DFT (r2SCAN) gives the MnCo4Ga5 (0 0 1) surface [#123] (Ga-terminated, with Co, Ga, Co, Ga, Co, Ga and Co beneath) a workfunction of 4.0 eV.

r2SCAN with HSE06 band edges gives Zr at the Sc position in double perovskite Sr2ScSbO6 [#14] (Δμ at the growth limit of lowest defect ΔHf) an energy of formation for net charge +1 with the electron chemical potential at the VBM of -3.26 eV and an energy of formation for net charge -1 with the electron chemical potential at the VBM of 6.40 eV.

DFT (r2SCAN) predicts that a neutral vacant Ru site in YRuO3 [#62] (Ru-rich) has a defect formation energy without geometry optimisation of 2.60 eV.

DFT (r2SCAN) gives the LaPdIn2 (0 2 1) surface [#63] (La-terminated, with In beneath) a workfunction of 3.4 eV.

hybrid DFT (HSE06) gives a disordered solid solution of ZnS0.378Te0.622 [#216] a calculated band gap in the presence of spin-orbit coupling of 1.96 eV, a calculated band-gap bowing of 2.45 eV and an optical bowing coefficient including spin–orbit interaction of 2.55 eV.

r2SCAN with HSE06 band edges predicts that interstitial Mg in forsterite (Mg2SiO4) [Pnma] (in the growth that favours it most) (remark: further charges may be stable) has an energy of formation for net charge +2 with the electron chemical potential at the VBM of -5.45 eV, an energy of formation for net charge +1 with the electron chemical potential at the VBM of 0.29 eV and an energy of formation for net charge 0 with the electron chemical potential at the VBM of 6.69 eV.

DFT (r2SCAN) predicts that the (100) surface of Nd3RuO7 [Amm2] (ending in 2 O over NdRu, from the bulk band edges) (remark: 4f levels left out) has an E_vac − E_VBM of 5.5 eV.

r2SCAN+rVV10 gives technetium trichloride [#166] an area-normalized exfoliation energy of 12.5 meV/Å^2, an exfoliation energy E_exf of 47 meV per atom, a monolayer ionization potential of 7.04 eV and a monolayer electron affinity of 5.92 eV.

RPA+ on r2SCAN's orbitals predicts that As migration by the interstitial mechanism in ZnS (zinc-blende, charge +1) (remark: this method missed its lab check) has an energy barrier for migration in three dimensions of 0.86 eV.

DFT (r2SCAN) gives the (110) surface of B2 ScRh [Pm-3m] (ending in ScRh over ScRh) an out-of-plane displacement of outer rhodium atoms (positive away from the slab centre) of -0.17 Å and an out-of-plane displacement of outer scandium atoms (positive away from the slab centre) of 0.05 Å.

r2SCAN with HSE06 band edges predicts that S at the P position in Ca3Si8P14 [#14] (on the 4e position, fractional coordinates 0.41, 0.1, 0.29) (remark: further charges may be stable) has a 0–0 transition energy for hole capture starting from charge state -1 of 0.97 eV, a reorganisation energy λ for hole capture by a centre of charge -1 of 0.43 eV, a mean phonon energy of the q → q + 1 hole-capture transition with q = -1 of 29 meV, a lower-bound estimate of the Huang–Rhys parameter S for hole trapping in charge state -1 of 14.8, a crossing-point barrier for nonradiative multiphonon hole capture by the center in charge state -1 of 0.17 eV and an Eem (radiative h⁺ capture, initial charge -1) of 0.54 eV.

r2SCAN with HSE06 band edges predicts that Ga on the Al site in GaAl3N4 [#8] (at (0.75, 0, 0.08) on Wyckoff site 2a, growth optimized to form this defect) has an energy of formation for net charge 0 with the electron chemical potential at the VBM of 0.07 eV.

hybrid DFT (HSE06) gives the Mg–Mg complex (Mg_B–Mg_B) in h-boron nitride (remark: Mg_B–Mg_B(+2) can rearrange into a lower defect; the host may rearrange around Mg_B–Mg_B(+2); Mg_B–Mg_B can rearrange into a lower defect) an association energy (positive if bound) for p-type limit, EF = Ev of 1.95 eV.

DFT (r2SCAN) predicts that the ScMn6Sn6 (10-10) surface [#191] (terminated by 2 Sn, with 4 Mn beneath and, on the other side, ScMn2Sn2-terminated, with 2 Sn beneath) has an average surface formation energy of 0.94 J/m^2 and an average tensile surface stress (τ11 + τ22)/2 of 0.7 N/m.

When SiO2 (amorphous) is measured, the electron affinity is 0.9 eV (300 K, approximate). hybrid DFT (HSE06) predicts that the alpha-cristobalite silica (0 0 1) surface [#92] (O-terminated, with Si beneath, from the bulk band edges) has an electron affinity (EA) of 3.6 eV.

DFT (r2SCAN) predicts that the yttrium dititanate (1 1 1) surface [#12] (O-terminated, with O and Y beneath) has a surface energy γ of 1.0 J/m^2.